C4H4CdN4O6 (space group P2_1/c) by r²SCAN+rVV10 -> calculated slope of the minimum direct gap vs. ln(V/V_0) -0.34 eV, bulk modulus of elasticity 23.3 GPa
Ta2NbRh (space group Fm-3m) by r2SCAN -> abs. cross section per particle volume (small sphere in water, 400–700 nm) 8.1 μm²/μm³, abs. cross section per particle volume (small sphere in water, 700–1350 nm) 2.8 μm²/μm³
MgRuSn (space group P4/nmm) by r2SCAN -> total DOS at the Fermi energy calculated with SOC 0.42 per eV per atom
RbAc(SO4)2 (space group P-1) by r2SCAN -> r2SCAN E_g w/o SOC 6.65 eV
K8P2S (space group Immm) by r²SCAN+rVV10 -> ΔE_hull 21 meV atom⁻¹, cohesive energy of the solid 2.18 eV per atom, density ρ 1.96 g/cm³
Gd2O2Te (space group I4/mmm) by r2SCAN -> ratio of bulk modulus to shear modulus 2.00, P-wave velocity V_P 4.16 km s⁻¹, S-wave velocity V_S 2.28 km s⁻¹, mean acoustic wave velocity 2.54 km s⁻¹, Debye temperature 279 K, κ_ph,min 0.66 W m-1 K-1
LaCu2Al4Si (space group Pmm2) by r2SCAN -> partial DOS of La 5d states at E_F per eV and La atom 0.34, partial DOS of La 4f states at E_F per eV and La atom 0.063, partial DOS of Cu 3d states at E_F per eV and Cu atom 0.064, partial DOS of Al 3p states at E_F per eV and Al atom 0.15, partial DOS of Si 3p states at E_F per eV and Si atom 0.21
Ba2Pd2Zn3 (space group C2/m) by r2SCAN -> V_zz at the Ba nucleus -13.5 ×10²¹ V/m², EFG asymmetry parameter η at the Ba site 0.39, absolute value of eQV_zz/h at the barium nucleus 77.1 MHz, max. NQR freq. (Ba) 39.5 MHz, V_zz at the Pd nucleus 12.6 ×10²¹ V/m², EFG asymmetry parameter η at the Pd site 0.64
Sr2Cu3AuSb4 (space group P-4m2) by r2SCAN -> worst-axis ρ_0λ 56.6 ×10⁻¹⁶ Ω m²
RaZr(AsO4)2 (space group C2/m) by r²SCAN shifted to the HSE06 gap -> refractive index along the b axis at 589 nm 1.73, refractive index at 589 nm in a direction 18° from the a axis 1.74, n(589 nm) at 22° from c 1.77
Mg2In7 (space group P-31m) by r2SCAN -> hyperbolic window width 0.00 eV, mean imaginary dielectric constant ε₂ due to interband transitions at wavelengths of 800 to 2500 nm 85
C11H13N2O2PS (space group P-1) by HSE06 -> calculated bandgap energy 4.03 eV
Zr2PdC (space group Cmcm) by r2SCAN -> worst-axis ρ_0λ 33.1 ×10⁻¹⁶ Ω m²
LiUI6 (space group P-31m) by HSE06 -> calculated E_g (direct) 1.72 eV
AgV(SO4)2 (space group R-3) by r²SCAN+U -> electron effective mass 12.00 m_e
La2Ru3Ge5 (space group Ibam) by r2SCAN -> number of electrons in occupied 4s states per Ge atom 1.3, centre of gravity of the occupied Ge 4s states with respect to the Fermi energy -8.90 eV, number of electrons in occupied 4p states per Ge atom 2.6, centre of gravity of the occupied Ge 4p states with respect to the Fermi energy -3.41 eV
Mn5SiP2 (space group Immm) by r2SCAN -> volume per atom 13.6 Å^3/atom
PdCu4Au (space group F-43m), Au-197 Moessbauer spectrometry by r2SCAN -> Au quadrupole splitting 0.00 mm/s
ThOs2Ge2 (space group I4/mmm) by r2SCAN -> mean imaginary dielectric constant ε₂ due to interband transitions at wavelengths of 800 to 2500 nm 18
Li2CeP2 (space group P-3m1) by r²SCAN shifted to the HSE06 gap -> long-wavelength index of refraction 3.21, optical permittivity ε_opt 10.3, refractive index at 589 nm 4.53, Δn(λ → ∞) 0.452, optical birefringence at 589 nm 0.902, energy at which direct absorption first reaches 1 per micrometre 1.85 eV
RbAg(SO4)2 (space group C2/m) by r2SCAN -> calculated bandgap energy 0.80 eV
MgMn3Ru3As4 (space group P-6m2) by r2SCAN -> Bader volume averaged over Mg sites 6.0 Å3, Bader volume averaged over Mn sites 11.2 Å3, Bader volume averaged over Ru sites 17.9 Å3, Bader volume averaged over As sites 18.8 Å3
Sc2Ni2Ge (space group C2/c) by r2SCAN -> shear modulus 41.8 GPa, E 113 GPa, ν 0.35, density ρ 5.96 g/cm³, bulk modulus of elasticity 122 GPa, A^U 0.99
C10H10S8 (space group P-1) by r²SCAN+rVV10 shifted to the HSE06 gap -> calculated absorption onset energy minus bandgap 0.05 eV, energy at which direct absorption first reaches 10 per micrometre 3.05 eV, α_dir(589 nm) 0.00 per μm, photovoltaic efficiency limit of a 0.5 μm film from direct optical transitions 8.6 %